| crystal | system | functional | remark | free-surface segregation energy, ΔE_seg^FS, relative to interstitial solute in bulk W, for the lowest-energy site on either fracture surface (negative = segregation favored) [eV] |
|---|---|---|---|---|
| O at the Σ19 (116) symmetric tilt grain boundary about [11̄0] in bcc W | 1 solute atom per 0.62 nm² | r2SCAN meta-GGA | not checked against measurements; the host has moments that may be an artifact | -5.29 |